{"compound": "a-Ga-Zn-O (cation ratio Ga:Zn = 1:5)", "system": "Zn atom (with a share of the trapped electrons; neighbours O at 1.97, 1.98 and 2.12 Å; nearest metal Zn at 2.49 Å; 1.86 Å from the defect) at an O vacancy (charge 0; the missing O was bonded to 1 Ga and 3 Zn; nearest metals Zn at 1.4 Å, Zn at 1.8 Å, Zn at 1.9 Å, Ga at 3.0 Å and Zn at 3.4 Å)", "method": "LAK ΔSCF on r2SCAN geometries", "remark": "not checked against measurements; a learned potential made the glass; includes a lasting rearrangement of the glass", "core-level Zn 2p binding-energy shift (relative to its element's mean in the defect-free film) [eV]": -0.16}
{"compound": "a-In-Zn-O (cation ratio In:Zn = 1:2)", "system": "Zn atom (with a share of the trapped electrons; neighbours O at 1.90, 1.93, 1.96 and 2.20 Å; nearest metal Zn at 2.92 Å; 2.23 Å from the defect) at an O vacancy (charge 0; the missing O was bonded to 2 In and 2 Zn; nearest metals Zn at 2.1 Å, Zn at 2.2 Å, In at 2.3 Å, In at 2.6 Å and Zn at 3.3 Å)", "method": "LAK ΔSCF on r2SCAN geometries", "remark": "not checked against measurements; a learned potential made the glass", "core-level Zn 2p binding-energy shift (relative to its element's mean in the defect-free film) [eV]": 0.03}